Calculated properties

When N2H4* → NH2NH* + H* on acac-precovered Ru(0001) (1.9 acac/nm²) (1.59 nm² cell, acac: acetylacetonate) is calculated with r²SCAN+rVV10//rev-vdW-DF2 (remark: the same calculation in rev-vdW-DF2 missed its lab check on clean surfaces' barriers; the barrier may be far too high, as the path may not begin at the reactant's lowest pose), the activation barrier from the adsorbed reactant is 1.58 eV and the reverse activation barrier from the separately adsorbed products is 1.50 eV.

We ran RPBE//rev-vdW-DF2 on the reaction N2H4* → NH2NH* + H* on Mo(110) and found that its activation barrier from the adsorbed reactant is 0.69 eV and its energy of the transition state relative to the gas-phase reactant is -0.22 eV.